First-principles data

| Compound | Space group | System | Theory | Quadrupole coupling eQVzz/h of ¹¹⁵In [MHz] | Net spin on the atom (in its Voronoi cell) [electrons] |
|---|---|---|---|---|---|
| bixbyite In2O3 | Ia-3 | Mg on In's site next to N on O's site, charge +2, spin 1, on the In site with 6 O at a mean 2.19 Å, about C1 symmetry, nucleus: In with 5 O at 2.10 to 2.18 Å and 1 N at 2.51 Å, 2.51 Å from the atom with the most spin | DD-PBE0 on HSE06 geometries | 200 | 0.019 |